{"formula": "NF3(ads) on clean Co(0001)", "case": "coverage 1.19 per nm², intact", "xc": "r2SCAN+rVV10", "remark": "at best metastable, as a reacted form is lower in r2SCAN+rVV10", "shortest bond length between an N atom of the adsorbate and an Co atom of the surface [Å]": 2.00, "maximum change in F–N bond length upon adsorption [Å]": 0.017}